First-principles data

DFT (PBEsol) run on AuAsTe(010) slab (#8), slab thickness = 6.0 Å finished: ionization energy = 4.88 eV
r2SCAN+D3(BJ) run on AgS2 (#69), sheet, 2 monolayers finished: ionization energy = 5.51 eV
DFT (PBEsol) run on Ca2Pb(100) slab (#62), slab thickness = 14.7 Å finished: ionization energy = 2.78 eV
HSE06 hybrid DFT run on MnAs2F12, Vac_F^0 (site 2 of 6) in a sheet, 45-atom simulation cell (remark: doubtful) finished: ionization energy = 8.72 eV